First-principles data

## BaYF5 (P2_1/m)
r2SCAN results
mh* (∥ b): 1.6 m_e
hole effective mass along [10−1]: 5.8 m_e

## ordered Sn0.75Ge0.25Se (Pmn2_1)
r²SCAN+rVV10 results
hole effective mass along the c axis: 0.14 m_e
mh* (∥ b): 0.18 m_e
a-axis hole mass mh,a: 0.23 m_e

## beta-barium metaphosphate
r2SCAN results
mh* (∥ b): 2.8 m_e
hole effective mass along the c axis: 13 m_e
a-axis hole mass mh,a: 31 m_e

## SrZnPBr (R-3m)
r²SCAN+rVV10 results
ab-plane hole mass: 0.60 m_e